Calculated properties

PBEsol run on WAlN2 [No. 156] finished: average volume per atom = 11.0 Å³ per atom
MACE-MPA-0 (machine-learned potential) run on Mg2Zn3O5 [No. 160] finished: formation energy per atom = -2.04 eV per atom
PBE run on Hf2V2GeSi [No. 99], neutral vanadium self-interstitial, supercell size: 24 atoms, reference: pure elements (remark: doubtful) finished: energy of formation = 4.90 eV
SCAN run on gamma-AlH3, (010) facet, t_film = 11.0 Å (remark: doubtful: it includes the strain energy of another functional's geometry) finished: E_surf = 0.56 J m⁻²
HSEsol run on CsNaF2 [R-3m] finished: calculated minimum direct band gap = 7.283 eV
PBE+D3(BJ) run on TaNbSSe3 [P3m1], Te substituting for Se (site 2 of 6), 1 in 18 finished: a-axis length = 3.400 Å, unit cell dimension c = 24.51 Å, mean distance between the dopant and its 3 nearest neighbours = 2.791 Å, ΔV/V (per-atom volumes) = 0.903 %
PET-OMAD-S (machine-learned potential) run on Cd2HgTe3 [No. 6] finished: formation energy per atom = -0.30 eV per atom
PBEsol run on CdHgSeTe [No. 160], (11-20) facet, t_film = 4.5 Å finished: average nearest-neighbor distance ⟨dNN⟩ = 2.620 Å, height difference between the highest and lowest nuclei in the film = 2.945 Å, minimum distance between any two atoms = 2.572 Å